Relaxed structures from a DFT study of these cases:
- an O vacancy with added H near the interface of amorphous Al2O3 on β-Ga2O3(-201)
- an O vacancy near the interface of amorphous Al2O3 on β-Ga2O3(-201)

They can include metastable forms and reference structures, such as a clean host or a free molecule. Learned potentials proposed many of the starting structures, and made any amorphous part.

A periodic cell (Al48Ga60HO161, charge +3), relaxed in HSE06:
270
Lattice="10.5862 0 0 0.3246 10.5813 0 0 0 25.3893" pbc="T T T"
Al 0.467 9.939 0.015
Ga 5.98 8.685 0.11
Ga 3.687 6.657 0.186
Ga 9.888 2.261 0.337
Ga 7.843 0.143 0.415
Ga 1.696 4.238 0.411
O 3.377 4.859 0.819
O 5.452 6.948 0.78
O 7.605 9.085 1.044
O 0.994 2.682 1.086
O 6.223 4.01 1.143
O 0.403 5.519 1.069
O 4.769 9.945 1.106
O 9.602 0.469 1.18
O 3.891 1.905 1.232
O 8.401 6.133 1.164
O 6.657 1.424 1.265
O 2.633 7.674 1.288
O 10.492 8.491 1.318
O 1.856 10.427 1.318
O 8.847 3.377 1.437
Ga 6.47 5.886 1.984
Ga 4.349 3.755 2.054
Ga 3.227 9.27 2.13
Ga 2.086 1.599 2.211
Ga 1.049 7.172 2.203
Ga 8.702 8.028 2.17
Ga 5.082 0.788 2.384
Ga 7.275 2.902 2.447
Ga 9.393 4.946 2.456
Ga 10.854 10.107 2.615
O 4.961 5.298 3.106
O 2.784 3.199 3.166
O 7.137 7.354 3.153
O 3.33 0.381 3.297
O 5.52 2.519 3.329
O 9.91 6.712 3.262
O 7.683 4.632 3.357
O 4.287 8.198 3.446
O 1.508 8.819 3.382
O 0.634 1.079 3.49
O 2.073 6.041 3.451
O 9.267 9.449 3.464
O 6.442 10.265 3.528
O 8.309 1.787 3.611
O 10.523 3.953 3.594
Ga 3.805 6.483 3.9
Ga 1.675 4.351 4.03
Ga 6.003 8.532 3.977
Ga 7.792 0.115 4.11
Ga 10.002 2.276 4.089
Ga 3.247 0.491 5.131
Ga 9.799 6.855 5.108
Ga 5.417 2.631 5.168
Ga 7.586 4.754 5.184
Ga 1.446 8.906 5.192
O 4.918 0.962 5.759
O 7.089 3.088 5.795
O 9.275 5.211 5.762
O 3.714 6.575 5.842
O 0.868 7.279 5.794
O 3.08 9.434 5.807
O 1.521 4.459 5.927
O 5.909 8.703 5.899
O 10.86 10.115 5.931
O 7.708 0.264 5.978
O 2.129 1.661 6.02
O 9.885 2.384 5.972
O 4.272 3.802 5.98
O 6.469 5.94 5.992
O 8.675 8.013 6.002
Ga 0.518 1.115 6.846
Ga 10.311 4.139 6.95
Ga 4.898 5.358 6.924
Ga 1.955 6.169 6.887
Ga 4.189 8.317 6.866
Ga 9.264 9.593 6.85
Ga 8.134 2.021 7.018
Ga 2.721 3.233 6.968
Ga 7.093 7.481 6.972
Ga 6.282 10.479 6.973
O 9.417 0.698 7.916
O 0.923 2.894 7.971
O 3.127 4.998 7.977
O 0.381 5.67 8.034
O 5.327 7.127 7.969
O 2.663 7.669 7.951
O 7.494 9.255 7.997
O 4.707 9.887 8.001
O 6.604 1.428 8.056
O 8.777 3.54 8.06
O 3.724 2.192 8.276
O 5.913 4.323 8.255
O 8.121 6.449 8.277
O 10.349 8.637 8.335
O 1.436 0.064 8.357
Ga 1.592 8.81 8.749
Ga 3.224 0.504 8.762
Ga 5.43 2.632 8.771
Ga 7.615 4.765 8.774
Ga 9.818 6.888 8.799
Ga 10.346 10.555 9.468
Ga 0.709 3.195 9.754
Ga 2.962 5.205 9.818
Ga 5.152 7.305 9.807
Ga 7.345 9.481 9.837
O 2.412 3.535 10.389
O 4.642 5.642 10.418
O 6.823 7.787 10.418
O 0.145 1.474 10.457
O 1.126 9.304 10.54
O 9.022 9.868 10.496
O 1.812 6.432 10.642
O 3.925 8.456 10.605
O 5.832 0.05 10.666
O 3.084 0.651 10.653
O 5.366 2.768 10.668
O 10.163 4.296 10.678
O 7.469 4.848 10.674
O 9.65 7.038 10.689
H 10.186 1.784 11.234
Ga 3.442 2.455 11.629
Ga 5.665 4.565 11.645
Ga 4.616 9.954 11.615
Ga 0.273 5.84 11.687
Ga 7.832 6.749 11.679
Ga 1.42 0.239 11.755
Ga 2.483 7.833 11.767
Ga 10.029 8.751 11.761
Ga 6.234 1.526 11.883
Ga 8.654 3.944 11.891
O 1.908 1.855 12.598
O 9.69 2.504 12.59
O 4.108 3.964 12.607
O 10.691 10.333 12.63
O 6.973 3.253 12.716
O 6.318 6.076 12.656
O 8.478 8.217 12.706
O 2.849 9.564 12.705
O 7.498 0.472 12.771
O 4.604 1.189 12.775
O 1.276 4.705 12.834
O 9.113 5.521 12.817
O 0.7 7.595 12.797
O 5.651 8.905 12.824
O 3.482 6.808 12.98
Ga 9.171 0.895 13.387
Ga 0.76 3.041 13.378
Ga 2.958 5.119 13.486
Ga 5.174 7.258 13.504
Ga 7.306 9.393 13.454
Al 2.774 9.715 14.512
Al 4.601 1.212 14.608
Al 6.877 3.386 14.592
Al 9.124 5.56 14.663
Al 0.554 7.677 14.673
O 6.256 1.757 14.94
O 4.429 10.136 14.935
O 8.569 3.897 14.966
O 1.271 0.265 15.115
O 10.769 6.004 15.114
O 9.047 1.004 15.178
O 0.654 2.894 15.166
O 5.658 4.55 15.206
O 2.15 8.238 15.221
O 2.848 5.031 15.273
O 7.977 6.712 15.337
O 5.323 7.387 15.329
O 7.23 9.531 15.269
O 3.466 2.331 15.378
O 9.945 8.785 15.412
Al 1.787 1.72 16.02
Al 6.41 6.093 15.964
Al 4.026 3.905 16.148
Al 7.236 0.721 16.156
Al 9.609 2.77 16.208
Al 5.526 9.075 16.204
Al 10.449 10.38 16.208
Al 1.354 5.193 16.491
Al 8.422 8.316 16.466
O 7.897 2.368 16.934
O 5.571 0.189 17.017
O 0.072 1.412 17.104
Al 2.304 8.343 17.068
O 10.474 4.188 17.165
O 1.446 6.81 17.35
O 3.922 9.083 17.27
O 8.673 10.269 17.252
O 6.919 5.264 17.409
O 6.721 8.119 17.355
O 0.998 9.518 17.449
O 2.554 1.059 17.547
O 2.646 4.222 17.454
O 5.075 3.533 17.667
O 9.275 7.202 17.712
Al 4.046 0.174 17.934
Al 6.956 3.418 18.091
Al 1.027 0.476 18.313
Al 8.203 5.935 18.392
Al 0.288 7.401 18.719
Al 3.807 4.133 18.756
Al 7.775 0.497 18.892
Al 10.212 4.089 18.915
O 8.461 4.234 18.956
O 6.632 1.899 19.13
Al 6.609 8.252 19.148
O 10.67 5.734 19.555
O 2.107 7.923 19.567
O 4.365 0.449 19.664
O 4.167 5.58 19.669
O 7.468 6.79 19.738
O 4.908 8.346 19.716
O 7.539 9.604 19.738
O 0.466 2.85 19.829
O 9.151 0.67 19.901
O 10.298 8.578 19.929
O 1.163 0.169 19.964
O 3.479 2.932 19.995
Al 3.594 7.187 20.135
Al 5.218 2.065 20.272
Al 1.931 3.053 20.813
Al 1.232 9.102 20.843
Al 4.409 9.719 20.801
Al 10.527 1.26 20.929
O 5.807 3.717 20.939
Al 9.065 9.577 20.902
Al 5.024 5.298 21.339
Al 0.312 5.801 21.31
Al 7.979 6.479 21.417
O 1.653 4.643 21.654
O 9.233 5.219 21.84
O 4.083 6.858 21.808
O 2.909 9.408 21.756
O 1.556 1.815 21.949
O 8.653 8.011 21.93
O 10.6 10.221 21.93
O 5.421 1.468 21.959
O 0.917 7.305 21.981
O 6.398 6.232 22.086
O 5.53 9.318 22.091
O 9.492 2.194 22.242
O 8.148 10.521 22.335
Al 5.605 3.128 22.744
O 4.283 4.391 22.745
Al 6.161 0.059 22.75
Al 5.48 7.64 22.826
Al 8.889 3.719 22.903
Al 2.644 4.749 23.149
Al 9.26 0.637 23.222
O 7.188 3.685 23.475
Al 3.104 9.397 23.548
Al 1.734 1.711 23.67
Al 0.983 7.362 23.716
Al 8.627 8.294 23.673
O 6.919 7.968 23.987
O 3.05 0.521 24.091
O 2.056 3.399 24.136
O 2.191 6.115 24.207
O 9.872 7.039 24.233
O 4.264 8.144 24.189
O 1.529 8.939 24.261
O 0.238 1.023 24.363
O 5.265 2.411 24.392
O 9.742 4.136 24.42
O 9.414 9.725 24.415
O 6.193 10.494 24.504
O 8.262 1.672 24.686
Al 4.484 0.97 25.122
Al 6.815 2.866 25.117
Al 9.588 5.658 25.286

A periodic cell (Al48Ga60HO161, charge +2, net moment 1 μB), relaxed in HSE06:
270
Lattice="10.5862 0 0 0.3246 10.5813 0 0 0 25.3893" pbc="T T T"
Al 0.465 9.934 0.02
Ga 5.975 8.682 0.113
Ga 3.679 6.657 0.203
Ga 9.882 2.253 0.345
Ga 7.838 0.141 0.417
Ga 1.689 4.236 0.424
O 3.373 4.856 0.819
O 5.447 6.945 0.778
O 7.604 9.079 1.036
O 0.989 2.674 1.083
O 0.398 5.513 1.072
O 4.765 9.949 1.103
O 9.597 0.465 1.177
O 3.886 1.907 1.233
O 6.214 4.012 1.151
O 8.396 6.133 1.166
O 6.656 1.427 1.264
O 2.619 7.681 1.291
O 10.49 8.487 1.318
O 1.849 10.423 1.318
O 8.833 3.378 1.427
Ga 6.458 5.886 1.999
Ga 4.341 3.761 2.068
Ga 3.22 9.273 2.144
Ga 2.08 1.6 2.219
Ga 1.043 7.179 2.23
Ga 8.694 8.021 2.173
Ga 5.073 0.791 2.395
Ga 7.274 2.899 2.46
Ga 9.39 4.942 2.464
Ga 10.85 10.104 2.618
O 4.944 5.308 3.117
O 7.123 7.359 3.15
O 2.771 3.206 3.165
O 3.321 0.387 3.292
O 5.51 2.525 3.325
O 9.898 6.707 3.264
O 7.675 4.634 3.355
O 2.07 6.036 3.445
O 4.282 8.193 3.428
O 1.492 8.826 3.405
O 0.63 1.073 3.487
O 9.263 9.445 3.454
O 6.444 10.264 3.519
O 8.317 1.779 3.615
O 10.521 3.941 3.59
Ga 3.788 6.494 3.933
Ga 5.988 8.536 3.988
Ga 7.795 0.104 4.119
Ga 10.012 2.267 4.122
Ga 1.666 4.355 4.057
Ga 3.204 0.519 5.134
Ga 9.772 6.862 5.12
Ga 5.381 2.652 5.166
Ga 7.57 4.763 5.186
Ga 1.408 8.937 5.229
O 4.893 0.975 5.733
O 7.066 3.091 5.769
O 9.259 5.205 5.762
O 0.845 7.286 5.771
O 3.076 9.444 5.77
O 1.504 4.483 5.939
O 3.677 6.604 5.864
O 5.878 8.706 5.892
O 7.696 0.248 5.976
O 2.088 1.704 5.987
O 9.885 2.385 5.989
O 4.241 3.83 5.962
O 6.428 5.944 5.963
O 8.636 8.027 5.978
O 10.828 10.139 5.999
Ga 8.12 2.011 6.95
Ga 4.861 5.378 6.927
Ga 1.913 6.228 6.942
Ga 7.062 7.474 6.937
Ga 4.109 8.347 6.925
Ga 9.256 9.573 6.947
Ga 6.263 10.476 6.922
Ga 0.53 1.123 6.958
Ga 2.693 3.25 6.969
Ga 10.309 4.134 6.974
O 9.336 0.755 7.954
O 6.592 1.421 8.031
O 0.924 2.909 7.999
O 3.113 5.028 7.984
O 0.354 5.66 8.02
O 5.283 7.128 7.966
O 2.529 7.781 7.962
O 7.465 9.237 7.969
O 4.75 9.886 8.002
O 8.752 3.518 8.057
O 1.548 0.073 8.246
O 3.733 2.198 8.24
O 5.899 4.322 8.231
O 8.081 6.426 8.251
O 10.227 8.573 8.311
Ga 3.255 0.503 8.752
Ga 5.427 2.633 8.759
Ga 7.595 4.747 8.776
Ga 9.782 6.855 8.78
Ga 1.382 8.964 8.758
Ga 9.165 1.108 9.736
Ga 0.78 3.077 9.844
Ga 2.983 5.165 9.832
Ga 5.161 7.255 9.813
Ga 7.201 9.421 9.758
O 0.272 1.388 10.391
O 2.481 3.494 10.404
O 4.673 5.596 10.417
O 6.845 7.736 10.399
O 8.883 9.996 10.51
O 3.113 0.65 10.633
O 4.008 8.439 10.615
O 1.241 9.083 10.642
O 5.824 0.035 10.664
O 5.381 2.768 10.654
O 10.218 4.265 10.674
O 7.499 4.84 10.674
O 1.849 6.354 10.672
O 9.676 7.017 10.677
H 8.51 10.365 11.37
Ga 1.335 0.285 11.597
Ga 4.593 9.963 11.64
Ga 3.467 2.432 11.661
Ga 5.697 4.55 11.661
Ga 0.314 5.788 11.686
Ga 7.881 6.711 11.677
Ga 2.491 7.869 11.67
Ga 10.182 8.665 11.729
Ga 6.274 1.546 11.837
Ga 8.716 3.872 11.837
O 1.94 1.816 12.614
O 4.142 3.958 12.63
O 8.529 8.243 12.621
O 10.68 10.296 12.589
O 7.59 0.424 12.665
O 6.986 3.239 12.71
O 6.341 6.08 12.656
O 2.86 9.607 12.666
O 4.665 1.188 12.773
O 9.701 2.575 12.766
O 9.121 5.487 12.803
O 0.708 7.522 12.83
O 5.692 8.918 12.827
O 1.312 4.684 12.858
O 3.488 6.837 12.948
Ga 9.252 0.916 13.382
Ga 0.81 3.016 13.393
Ga 7.356 9.358 13.449
Ga 2.987 5.145 13.469
Ga 5.179 7.271 13.473
Al 2.77 9.729 14.449
Al 4.638 1.196 14.602
Al 6.903 3.373 14.568
Al 9.144 5.534 14.644
Al 0.573 7.644 14.668
O 6.306 1.731 14.922
O 4.428 10.13 14.927
O 8.569 3.894 15.019
O 1.271 0.256 15.122
O 0.196 5.976 15.132
O 9.062 0.971 15.176
O 0.706 2.901 15.201
O 5.682 4.528 15.198
O 2.165 8.245 15.192
O 2.884 5.039 15.267
O 8.005 6.707 15.316
O 5.348 7.377 15.308
O 7.258 9.525 15.254
O 3.505 2.314 15.382
O 9.971 8.764 15.413
Al 6.437 6.077 15.932
Al 1.82 1.709 16.021
Al 7.279 0.701 16.141
Al 4.051 3.902 16.131
Al 9.638 2.764 16.221
Al 5.54 9.061 16.183
Al 10.486 10.364 16.191
Al 1.372 5.173 16.478
Al 8.45 8.309 16.466
O 5.592 0.175 17.002
O 7.931 2.328 16.968
Al 2.329 8.334 17.018
O 0.086 1.391 17.112
O 10.489 4.178 17.184
O 1.481 6.802 17.343
O 6.74 8.116 17.345
O 3.945 9.063 17.264
O 8.692 10.239 17.25
O 2.662 4.203 17.442
O 6.937 5.261 17.392
O 1.023 9.492 17.449
O 2.574 1.039 17.547
O 5.094 3.531 17.664
O 9.297 7.195 17.712
Al 4.069 0.156 17.923
Al 6.972 3.409 18.084
Al 1.046 0.453 18.307
Al 8.214 5.935 18.381
Al 3.819 4.123 18.746
Al 0.318 7.404 18.714
Al 7.787 0.5 18.874
Al 10.219 4.092 18.924
O 8.466 4.237 18.961
O 6.635 1.897 19.134
Al 6.618 8.253 19.134
O 10.686 5.735 19.558
O 2.106 7.906 19.595
O 4.375 0.438 19.658
O 4.173 5.568 19.669
O 7.476 6.79 19.729
O 4.916 8.337 19.713
O 7.545 9.606 19.728
O 0.469 2.854 19.844
O 9.152 0.67 19.901
O 10.304 8.577 19.927
O 1.167 0.166 19.964
O 3.485 2.927 19.993
Al 3.601 7.177 20.133
Al 5.224 2.059 20.272
Al 1.938 3.053 20.818
Al 1.234 9.097 20.849
Al 4.415 9.711 20.798
Al 10.53 1.26 20.926
O 5.811 3.71 20.949
Al 9.068 9.58 20.895
Al 5.028 5.291 21.342
Al 0.319 5.803 21.313
Al 7.984 6.479 21.409
O 1.66 4.644 21.66
O 9.236 5.219 21.837
O 4.089 6.853 21.808
O 2.915 9.409 21.759
O 8.653 8.012 21.928
O 10.603 10.222 21.928
O 5.418 1.462 21.961
O 1.562 1.815 21.954
O 0.913 7.306 21.992
O 6.403 6.23 22.08
O 5.539 9.312 22.086
O 9.493 2.194 22.243
O 8.149 10.523 22.331
O 4.285 4.388 22.75
Al 6.162 0.056 22.751
Al 5.607 3.122 22.751
Al 5.482 7.637 22.826
Al 8.888 3.719 22.905
Al 9.262 0.636 23.223
Al 2.647 4.748 23.159
O 7.188 3.683 23.482
Al 3.105 9.398 23.552
Al 1.733 1.711 23.677
Al 0.981 7.361 23.726
Al 8.627 8.29 23.673
O 6.919 7.963 23.986
O 3.05 0.521 24.094
O 2.054 3.4 24.143
O 2.194 6.119 24.21
O 9.869 7.036 24.237
O 4.266 8.148 24.187
O 1.529 8.94 24.261
O 0.237 1.02 24.363
O 5.267 2.406 24.397
O 9.741 4.139 24.417
O 9.415 9.721 24.411
O 6.193 10.491 24.503
O 8.261 1.667 24.685
Al 4.484 0.965 25.133
Al 6.814 2.866 25.131
Al 9.584 5.656 25.293

A periodic cell (Al48Ga60HO161, net moment 1 μB), relaxed in HSE06:
270
Lattice="10.5862 0 0 0.3246 10.5813 0 0 0 25.3893" pbc="T T T"
Al 0.463 9.931 0.025
Ga 5.97 8.684 0.112
Ga 3.675 6.654 0.214
Ga 9.877 2.247 0.349
Ga 7.835 0.144 0.418
Ga 1.687 4.231 0.437
O 3.376 4.851 0.801
O 5.448 6.942 0.759
O 7.609 9.075 1.014
O 0.989 2.662 1.066
O 6.21 4.012 1.146
O 0.401 5.512 1.057
O 4.765 9.953 1.091
O 9.594 0.465 1.167
O 6.655 1.433 1.247
O 3.886 1.906 1.23
O 8.394 6.13 1.155
O 2.611 7.691 1.278
O 10.49 8.493 1.306
O 1.847 10.424 1.311
O 8.817 3.382 1.402
Ga 6.454 5.887 2.001
Ga 4.341 3.76 2.072
Ga 2.077 1.6 2.226
Ga 1.041 7.188 2.242
Ga 8.691 8.025 2.178
Ga 3.216 9.274 2.156
Ga 5.068 0.792 2.409
Ga 7.272 2.899 2.469
Ga 9.38 4.946 2.47
Ga 10.845 10.108 2.624
O 2.76 3.215 3.14
O 4.937 5.312 3.099
O 7.116 7.364 3.13
O 3.318 0.386 3.291
O 5.509 2.522 3.324
O 9.895 6.713 3.253
O 7.669 4.633 3.351
O 2.075 6.029 3.42
O 4.289 8.186 3.408
O 1.488 8.83 3.403
O 9.254 9.453 3.438
O 0.623 1.079 3.473
O 6.455 10.255 3.501
O 8.324 1.767 3.595
O 10.522 3.929 3.564
Ga 3.788 6.493 3.947
Ga 5.988 8.534 4.005
Ga 7.792 0.102 4.149
Ga 10.008 2.266 4.144
Ga 1.661 4.357 4.063
Ga 9.763 6.871 5.128
Ga 3.207 0.516 5.151
Ga 5.388 2.642 5.183
Ga 7.569 4.761 5.199
Ga 1.393 8.945 5.243
O 4.905 0.958 5.723
O 9.269 5.199 5.737
O 0.855 7.273 5.741
O 3.075 9.431 5.749
O 7.08 3.079 5.756
O 4.238 3.828 5.948
O 1.501 4.479 5.933
O 3.677 6.599 5.857
O 5.874 8.706 5.894
O 7.697 0.252 5.993
O 2.079 1.704 5.979
O 9.881 2.383 5.996
O 6.426 5.951 5.953
O 8.623 8.043 5.961
O 10.81 10.153 5.99
Ga 4.861 5.378 6.929
Ga 4.108 8.348 6.933
Ga 0.517 1.125 6.98
Ga 8.12 2.016 6.998
Ga 2.689 3.249 6.97
Ga 10.3 4.135 6.987
Ga 1.907 6.228 6.95
Ga 7.061 7.485 6.952
Ga 9.246 9.578 6.979
Ga 6.266 10.475 6.97
O 9.331 0.765 7.995
O 6.573 1.435 8.026
O 0.921 2.9 8.004
O 8.743 3.547 8.038
O 3.112 5.02 7.981
O 0.355 5.653 8.014
O 5.286 7.123 7.967
O 2.536 7.775 7.955
O 7.465 9.233 7.997
O 4.726 9.89 7.986
O 1.546 0.067 8.24
O 3.726 2.198 8.235
O 5.896 4.322 8.228
O 8.083 6.428 8.241
O 10.274 8.525 8.24
Ga 3.247 0.505 8.761
Ga 5.416 2.639 8.774
Ga 7.589 4.756 8.789
Ga 9.784 6.846 8.793
Ga 1.393 8.954 8.769
Ga 9.206 0.901 9.835
Ga 2.985 5.154 9.837
Ga 5.173 7.253 9.82
Ga 7.345 9.385 9.85
Ga 0.775 3.054 9.854
O 0.297 1.366 10.42
O 2.482 3.479 10.417
O 4.677 5.588 10.427
O 6.854 7.703 10.431
O 9.037 9.818 10.427
H 8.153 1.963 10.463
O 3.133 0.645 10.642
O 4.007 8.426 10.623
O 1.26 9.091 10.644
O 5.865 0 10.665
O 5.377 2.754 10.667
O 10.217 4.246 10.686
O 7.494 4.83 10.685
O 1.847 6.344 10.672
O 9.663 6.988 10.68
Ga 1.35 0.275 11.62
Ga 4.619 9.948 11.617
Ga 3.49 2.419 11.667
Ga 5.701 4.536 11.672
Ga 0.303 5.801 11.683
Ga 7.883 6.69 11.707
Ga 2.464 7.873 11.669
Ga 10.092 8.745 11.662
Ga 6.326 1.501 11.798
Ga 8.714 3.847 11.829
O 1.964 1.808 12.643
O 10.708 10.29 12.637
O 6.986 3.246 12.722
O 4.143 3.953 12.652
O 6.337 6.059 12.694
O 8.529 8.204 12.676
O 2.876 9.608 12.674
O 7.533 0.468 12.802
O 4.689 1.19 12.77
O 9.698 2.571 12.791
O 9.116 5.461 12.822
O 0.684 7.539 12.797
O 5.679 8.917 12.848
O 1.297 4.687 12.872
O 3.472 6.842 12.961
Ga 9.227 0.898 13.359
Ga 0.811 3.007 13.386
Ga 7.361 9.371 13.421
Ga 2.978 5.145 13.46
Ga 5.171 7.265 13.469
Al 2.781 9.733 14.442
Al 4.646 1.208 14.578
Al 6.895 3.376 14.55
Al 9.145 5.522 14.648
Al 0.558 7.657 14.612
O 6.29 1.758 14.986
O 4.433 10.147 14.951
O 1.285 0.246 15.149
O 8.555 3.887 15.057
O 0.195 5.992 15.135
O 9.077 0.984 15.185
O 0.713 2.898 15.207
O 5.677 4.527 15.211
O 2.156 8.245 15.172
O 2.882 5.041 15.269
O 8.012 6.693 15.34
O 5.345 7.375 15.316
O 7.26 9.513 15.257
O 3.51 2.314 15.388
O 9.978 8.765 15.412
Al 6.434 6.075 15.93
Al 1.832 1.712 16.02
Al 7.297 0.686 16.126
Al 4.055 3.903 16.121
Al 9.642 2.742 16.214
Al 5.556 9.059 16.173
Al 10.498 10.363 16.177
Al 8.453 8.309 16.447
Al 1.373 5.177 16.463
O 5.618 0.147 17.041
O 7.959 2.291 17.028
Al 2.33 8.328 16.98
O 0.1 1.383 17.123
O 10.492 4.179 17.181
O 8.706 10.224 17.246
O 6.746 8.102 17.347
O 3.943 9.052 17.262
O 2.661 4.202 17.444
O 6.927 5.259 17.4
O 1.5 6.798 17.353
O 1.027 9.473 17.456
O 2.587 1.034 17.552
O 5.094 3.528 17.672
O 9.304 7.2 17.714
Al 4.077 0.142 17.918
Al 6.975 3.41 18.086
Al 1.06 0.437 18.298
Al 8.208 5.948 18.371
Al 3.817 4.125 18.741
Al 0.325 7.419 18.704
Al 7.789 0.523 18.843
Al 10.22 4.106 18.916
O 8.467 4.254 18.967
Al 6.622 8.269 19.124
O 6.629 1.91 19.153
O 10.696 5.745 19.558
O 2.102 7.908 19.62
O 4.367 0.443 19.66
O 4.172 5.57 19.669
O 7.476 6.804 19.727
O 4.918 8.344 19.709
O 7.545 9.625 19.716
O 9.146 0.682 19.893
O 0.462 2.871 19.852
O 10.302 8.585 19.925
O 1.163 0.173 19.961
O 3.48 2.937 19.999
Al 3.605 7.182 20.126
Al 5.216 2.065 20.273
Al 1.933 3.065 20.821
Al 4.412 9.715 20.795
Al 10.524 1.27 20.915
Al 1.23 9.102 20.851
Al 9.061 9.598 20.881
O 5.806 3.717 20.959
Al 5.026 5.297 21.344
Al 0.318 5.814 21.309
Al 7.983 6.492 21.403
O 1.66 4.655 21.664
O 9.233 5.23 21.83
O 4.092 6.861 21.802
O 2.915 9.422 21.762
O 8.648 8.025 21.925
O 10.599 10.234 21.92
O 5.408 1.469 21.962
O 1.562 1.823 21.954
O 0.903 7.316 21.997
O 6.404 6.236 22.076
O 5.546 9.317 22.073
O 9.49 2.203 22.235
O 8.146 10.54 22.32
Al 6.162 0.064 22.745
Al 5.603 3.126 22.758
O 4.282 4.398 22.755
Al 5.482 7.647 22.824
Al 8.884 3.726 22.9
Al 9.26 0.642 23.221
Al 2.644 4.754 23.167
O 7.187 3.686 23.482
Al 3.103 9.407 23.555
Al 1.731 1.716 23.679
Al 0.978 7.366 23.73
Al 8.627 8.29 23.674
O 6.917 7.967 23.979
O 3.051 0.529 24.093
O 2.051 3.405 24.142
O 2.197 6.133 24.2
O 9.865 7.037 24.233
O 4.268 8.162 24.175
O 1.526 8.947 24.254
O 0.235 1.02 24.354
O 5.269 2.407 24.397
O 9.743 4.149 24.399
O 9.417 9.722 24.398
O 6.191 10.493 24.492
O 8.262 1.663 24.67
Al 4.488 0.962 25.141
Al 6.816 2.865 25.143
Al 9.585 5.653 25.292
